First-principles data

* ordered Cs0.4Rb0.6Br [C2/m], Ba_Rb, site 2a at 0 0 0, in the growth that favours it most: r2SCAN+rVV10 with HSE06 band edges ΔE_f(q = +1) with the Fermi energy at the VBM -4.53 eV, ΔE_f(q = 0) with the Fermi energy at the VBM 0.45 eV
* Ag2InGaO4 [P-3m1], Sn on In's site, in equilibrium with the phases into which the crystal would decompose: r2SCAN with HSE06 band edges ΔE_f(q = +1) with the Fermi energy at the VBM -0.97 eV, ΔE_f(q = 0) with the Fermi energy at the VBM 0.74 eV